Computed values

| Compound | System | Functional | Remark | Ns↑ − Ns↓ in the atom's PAW sphere [electrons] | p-electron spin moment of the atom within its PAW sphere [electrons] | d-orbital spin population in the atom's PAW sphere [electrons] |
|---|---|---|---|---|---|---|
| amorphous InGaZnO4 of low density (4.75 g/cm³) | In atom (neighbours O at 2.11, 2.21, 2.23, 2.24 and 2.26 Å; nearest metal Zn at 2.96 Å; 1.99 Å from the defect) at an O vacancy holding one H (charge 0; as H on metal; the missing O was bonded to 3 In; nearest metals In at 1.8 Å, In at 2.0 Å, In at 2.2 Å, Zn at 3.1 Å and Zn at 3.3 Å) | LAK on r2SCAN geometries | a learned potential made the glass; it may ionize in a larger cell; this form is never the stable one in HSE06 | 0.051 | 0.041 | 0.010 |
| amorphous In-Ga-Zn-O (In:Ga:Zn = 2:3:1) | In atom (neighbours O at 2.09, 2.11, 2.16, 2.16 and 2.44 Å; nearest metal Ga at 3.24 Å; 2.3 Å from the defect) at an O vacancy with one H 3.4 Å away (charge 0; as H on metal; the missing O was bonded to 2 In and 2 Ga; the metals nearest to the vacant site are In at 2.2 Å, In at 2.3 Å, Zn at 2.4 Å, In at 2.7 Å and Ga at 3.2 Å) | DFT-r2SCAN | a learned potential made the glass; this form is never the stable one in HSE06 | 0.047 | 0.018 | 0.005 |